the reaction Cu(P(CH3)3)Cp(g) + 25/4 O2(g) → Cu(s) + P(CH3)3(g) + 5 CO2(g) + 5/2 H2O(g) was studied in rev-vdW-DF2 (remark: this method missed its lab check, putting depositions too far uphill), where its electronic contribution to the reaction energy equals -26.76 eV, its reaction free energy at 200 °C with each gas at 1 bar equals -27.19 eV, its reaction free energy at 300 °C with each gas at 1 bar equals -27.31 eV and its reaction free energy at 400 °C with each gas at 1 bar equals -27.44 eV.